First-principles data

* orthorhombic HfO₂ [Pca2₁], substitutional carbon impurity at the oxygen site next to a substitutional lanthanum impurity at the hafnium site (CO–LaHf), charge 0, spin 1/2, on the O site with 4 Hf at a mean 2.18 Å, about C1 symmetry, nucleus: O with 3 Hf at 2.01 to 2.22 Å, 2.81 Å from the atom with the most spin: HSE (remark: the electron may be partly the host's own) isotropic hyperfine parameter a for ¹⁷O -7.78 MHz, uniaxial hyperfine constant b of the oxygen-17 nucleus (A∥ = a + 2b) -3.77 MHz, nuclear quadrupole coupling constant of ¹⁷O 1.91 MHz, nuclear quadrupole coupling asymmetry η 0.41, local spin population from Voronoi analysis 0.027 electrons, s-projected spin magnetization within the atom's PAW sphere 0.001 electrons
* α-quartz GeO2 [P3121], Y on Ge's site next to Y on Ge's site, charge -1, spin 1/2, about C1 symmetry, nucleus: Ge with 4 O at 1.73 to 1.77 Å, 2.81 Å from the atom with the most spin: HSE (remark: this charge is never the stable one) nuclear quadrupole coupling constant CQ of ⁷³Ge -24.5 MHz, nuclear quadrupole coupling asymmetry η 0.52, local spin population from Voronoi analysis -0.003 electrons, s-projected spin magnetization within the atom's PAW sphere -0.001 electrons, integrated p spin density inside the atomic PAW sphere -0.002 electrons
* La-doped polar orthorhombic Hf₀.₇₅Zr₀.₂₅O₂ (Pca2₁) with La on 12.5% of cation sites and charge-compensating vacancies on 3.12% of O sites, cell and ions relaxed to zero stress, single Hf₂₁Zr₇La₄O₆₂ SQS cell: r2SCAN+rVV10 mean polar displacement of the anions from their fluorite sites 0.230 Å
* the aqueous conversion of [Sn(C6H4O7)(H2O)]²⁻ (distorted seesaw, singlet, ligand bound by 1 alcohol O and 2 carboxyl O) to [Sn(C6H4O7)(H2O)]²⁻ (trigonal pyramidal, singlet, ligand bound by 1 alcohol O and 1 carboxyl O), ligand, in any protonation state: citrate: ωB97M-V/SMD//B3LYP-D4 with no outer waters (remark: not checked against measurements) ΔG°(25 °C) 33.6 kJ/mol
* CCCHCO* → CCHCC* + O* on Ir(100): rev-vdW-DF2 C–O distance in the transition state, breaking bond 2.01 Å, abs(ν_imag) at the TS, rigid slab 385 1/cm, Bader charge on the adsorbate in the transition state (net) -1.31 e, ΔZPE‡ (forward) -0.05 eV
* cubic Cu [Fm3̄m], solute Sb on the (111) surface, unreconstructed vicinal (557), A-type steps, 12.4 Å terraces, Sb adatom attached to the step, one per 7.6 Å of step length: GGA-PBEsol (remark: converged only to about 0.04 eV) work-function shift Δφ with respect to the clean surface 0.05 eV
* gas-phase proton-transfer reaction Ir(OH)₂F₄ + H₂O → Ir(OH)₃F₃ + HF: transition-state theory with Eckart tunneling on ωB97M-V//ωB97X-D3(BJ) (remark: this method missed its lab check on rates; strong spin-orbit coupling is left out) log10 of the reaction efficiency k/k_coll at 100 °C in the high-pressure limit -22.3, log10 of the reaction efficiency k/k_coll at 200 °C in the high-pressure limit -18.4, log10 of the reaction efficiency k/k_coll at 300 °C in the high-pressure limit -15.8, log10 of the reaction efficiency k/k_coll at 400 °C in the high-pressure limit -13.9
* 3C-SiC, substitutional titanium impurity at the carbon site (TiC), q = +1, S = 1/2, Ti displaced into an interstitial-vacancy-like configuration, defect density 1e20 cm⁻³, without electron-phonon scattering: r2SCAN + T-matrix and Boltzmann transport (remark: this method missed its lab check on dopants that give free carriers; the defect's scattering is probably a little low; leaves out scattering by the defect's spin or reorientation; may not be converged in the phonon mesh) suppression of the phonon thermal conductivity at room temperature 62 %, increase in thermal resistivity at room temperature 3.3 m K/kW
* ZrO₂(1̄11) (monoclinic, fluorinated surface, 18.0 F/nm²), ligand transfer F* + AlCl2(CH3) → Cl* + AlFCl(CH3), which hands Cl to a top Zr atom (originally bonded to 5 F and 3 O), 1.33 nm² slab cell: rev-vdW-DF2//r2SCAN+rVV10 (remark: not checked against measurements; the starting site has a lower form; the surface is metastable, as it has a lower form) initial-state adsorption energy E_ads (negative values indicate binding) -1.14 eV, overall reaction energy, separated reactants to separated products 0.14 eV, reaction energy to the adsorbed products, referenced to the separated reactants, excluding desorption -1.11 eV, energy of the desorbed gaseous product relative to its adsorbed state 1.25 eV
* gaseous acac, name: the neutral radical of the acetylacetonato ligand: binary-encounter-Bethe (BEB) theory on G0W0 levels//ωB97X-D3(BJ) (remark: not checked against measurements) total electron impact ionisation cross-section at 100 eV 14.7 Å², total electron impact ionisation cross-section at 200 eV 12.1 Å², total electron impact ionisation cross-section at 500 eV 7.28 Å², total electron impact ionisation cross-section at 1000 eV 4.46 Å²
* gas-phase proton-transfer reaction ScH₂Cl + H₂ → ScH₃ + HCl: ωB97M-V//ωB97X-D3(BJ) (remark: this method missed its lab check on transition metals' reaction enthalpies) ΔHr(T = 298 K) 215.5 kJ/mol, reaction free energy ΔG at 100 °C and 1 bar 212.2 kJ/mol, reaction free energy ΔG at 200 °C and 1 bar 211.5 kJ/mol, reaction free energy ΔG at 300 °C and 1 bar 211.0 kJ/mol, reaction free energy ΔG at 400 °C and 1 bar 210.5 kJ/mol
* amorphous In-Zn-O with In:Zn = 5:1, In atom (with a share of the trapped electrons; neighbours O at 2.19, 2.21, 2.22, 2.49 and 2.55 Å; nearest metal In at 2.81 Å; 3.54 Å from the defect) at interstitial H (charge -1; as a hydroxyl; nearest metals Zn at 2.4 Å, In at 2.6 Å, In at 2.9 Å, In at 3.0 Å and In at 3.0 Å): HSE06 on r2SCAN geometries (remark: such values missed their lab check, which had only other elements; a learned potential made the glass; the structure isn't a minimum in HSE06; it may ionize in a larger cell; metals trap two of the electrons, and in HSE06 such forms are almost never as stable as charge +1; includes a lasting rearrangement of the glass) C_Q(¹¹⁵In) -308 MHz, asymmetry parameter of the nuclear quadrupole interaction 0.45